Computed values

Sr5Mg4In in P4/mmm
functional: r2SCAN
plasma energy: 4.09 eV
rms Fermi velocity ⟨v_F²⟩^(1/2): 5.33 ×10⁵ m/s
ρ·λ: 17.2 ×10⁻¹⁶ Ω m²
minimum plasma energy ħω_p: 3.69 eV
highest plasma frequency ω_p in any direction: 4.28 eV
product of resistivity and electron mean free path along the most favourable axis: 15.5 ×10⁻¹⁶ Ω m²

monoclinic LaAu2Al3 in #12
functional: r2SCAN
plasma energy: 3.62 eV
rms Fermi velocity ⟨v_F²⟩^(1/2): 5.60 ×10⁵ m/s
ρ·λ: 22.5 ×10⁻¹⁶ Ω m²
minimum plasma energy ħω_p: 2.57 eV
highest plasma frequency ω_p in any direction: 4.95 eV
product of resistivity and electron mean free path along the most favourable axis: 12.7 ×10⁻¹⁶ Ω m²

monoclinic Sc6GeAs2S3 in #12
functional: r2SCAN
plasma energy: 4.19 eV
rms Fermi velocity ⟨v_F²⟩^(1/2): 6.72 ×10⁵ m/s
ρ·λ: 19.5 ×10⁻¹⁶ Ω m²
minimum plasma energy ħω_p: 4.12 eV
highest plasma frequency ω_p in any direction: 4.25 eV
product of resistivity and electron mean free path along the most favourable axis: 18.8 ×10⁻¹⁶ Ω m²

orthorhombic Sr2LaCu3O7 in #47
functional: r2SCAN
plasma energy: 2.15 eV
rms Fermi velocity ⟨v_F²⟩^(1/2): 3.49 ×10⁵ m/s
ρ·λ: 39.5 ×10⁻¹⁶ Ω m²
minimum plasma energy ħω_p: 0.59 eV
highest plasma frequency ω_p in any direction: 3.15 eV
product of resistivity and electron mean free path along the most favourable axis: 19.8 ×10⁻¹⁶ Ω m²

orthorhombic Sc2Au3Zn5 in #36
functional: r2SCAN
plasma energy: 3.12 eV
rms Fermi velocity ⟨v_F²⟩^(1/2): 4.17 ×10⁵ m/s
ρ·λ: 22.3 ×10⁻¹⁶ Ω m²
minimum plasma energy ħω_p: 1.78 eV
highest plasma frequency ω_p in any direction: 4.20 eV
product of resistivity and electron mean free path along the most favourable axis: 13.1 ×10⁻¹⁶ Ω m²

cubic AlCr4S8 in #216
functional: r2SCAN
plasma energy: 0.81 eV
rms Fermi velocity ⟨v_F²⟩^(1/2): 0.75 ×10⁵ m/s
ρ·λ: 58.7 ×10⁻¹⁶ Ω m²
spin polarization of the current: 100 %

Ba3Sc2TaO9 in P-3m1
functional: r2SCAN
plasma energy: 1.28 eV
rms Fermi velocity ⟨v_F²⟩^(1/2): 1.76 ×10⁵ m/s
ρ·λ: 55.8 ×10⁻¹⁶ Ω m²
minimum plasma energy ħω_p: 0.67 eV
highest plasma frequency ω_p in any direction: 1.49 eV
product of resistivity and electron mean free path along the most favourable axis: 41.2 ×10⁻¹⁶ Ω m²

tetragonal Pt7Ge2Sb in #139
functional: r2SCAN
plasma energy: 3.81 eV
rms Fermi velocity ⟨v_F²⟩^(1/2): 5.64 ×10⁵ m/s
ρ·λ: 20.5 ×10⁻¹⁶ Ω m²
minimum plasma energy ħω_p: 2.86 eV
highest plasma frequency ω_p in any direction: 4.21 eV
product of resistivity and electron mean free path along the most favourable axis: 17.5 ×10⁻¹⁶ Ω m²

hexagonal HfZrNi6 in #194
functional: r2SCAN
plasma energy: 2.46 eV
rms Fermi velocity ⟨v_F²⟩^(1/2): 4.22 ×10⁵ m/s
ρ·λ: 39.2 ×10⁻¹⁶ Ω m²
minimum plasma energy ħω_p: 2.37 eV
highest plasma frequency ω_p in any direction: 2.63 eV
product of resistivity and electron mean free path along the most favourable axis: 29.3 ×10⁻¹⁶ Ω m²

tetragonal SrMg2AuSi in #107
functional: r2SCAN
plasma energy: 4.69 eV
rms Fermi velocity ⟨v_F²⟩^(1/2): 7.26 ×10⁵ m/s
ρ·λ: 17.2 ×10⁻¹⁶ Ω m²
minimum plasma energy ħω_p: 3.90 eV
highest plasma frequency ω_p in any direction: 5.95 eV
product of resistivity and electron mean free path along the most favourable axis: 12.2 ×10⁻¹⁶ Ω m²

ZrNbFe4 in F-43m
functional: r2SCAN
plasma energy: 3.60 eV
rms Fermi velocity ⟨v_F²⟩^(1/2): 2.86 ×10⁵ m/s
ρ·λ: 11.5 ×10⁻¹⁶ Ω m²
spin polarization of the current: -1 %

hexagonal NbP in #187
functional: r2SCAN
plasma energy: 2.20 eV
rms Fermi velocity ⟨v_F²⟩^(1/2): 4.03 ×10⁵ m/s
ρ·λ: 44.7 ×10⁻¹⁶ Ω m²
minimum plasma energy ħω_p: 1.96 eV
highest plasma frequency ω_p in any direction: 2.62 eV
product of resistivity and electron mean free path along the most favourable axis: 33.0 ×10⁻¹⁶ Ω m²

tetragonal ScHf2AgN in #123
functional: r2SCAN
plasma energy: 3.27 eV
rms Fermi velocity ⟨v_F²⟩^(1/2): 4.47 ×10⁵ m/s
ρ·λ: 21.3 ×10⁻¹⁶ Ω m²
minimum plasma energy ħω_p: 2.65 eV
highest plasma frequency ω_p in any direction: 3.54 eV
product of resistivity and electron mean free path along the most favourable axis: 19.1 ×10⁻¹⁶ Ω m²

orthorhombic TiFe6Al6 in #71
functional: r2SCAN
plasma energy: 2.83 eV
rms Fermi velocity ⟨v_F²⟩^(1/2): 3.43 ×10⁵ m/s
ρ·λ: 23.6 ×10⁻¹⁶ Ω m²
minimum plasma energy ħω_p: 2.09 eV
highest plasma frequency ω_p in any direction: 3.89 eV
product of resistivity and electron mean free path along the most favourable axis: 13.3 ×10⁻¹⁶ Ω m²

orthorhombic Y2PtZn in #38
functional: r2SCAN
plasma energy: 3.63 eV
rms Fermi velocity ⟨v_F²⟩^(1/2): 3.88 ×10⁵ m/s
ρ·λ: 16.2 ×10⁻¹⁶ Ω m²
minimum plasma energy ħω_p: 2.97 eV
highest plasma frequency ω_p in any direction: 4.30 eV
product of resistivity and electron mean free path along the most favourable axis: 11.7 ×10⁻¹⁶ Ω m²

Ba3Au8Zn3 in C2/m
functional: r2SCAN
plasma energy: 3.42 eV
rms Fermi velocity ⟨v_F²⟩^(1/2): 5.61 ×10⁵ m/s
ρ·λ: 25.7 ×10⁻¹⁶ Ω m²
minimum plasma energy ħω_p: 2.89 eV
highest plasma frequency ω_p in any direction: 4.00 eV
product of resistivity and electron mean free path along the most favourable axis: 19.9 ×10⁻¹⁶ Ω m²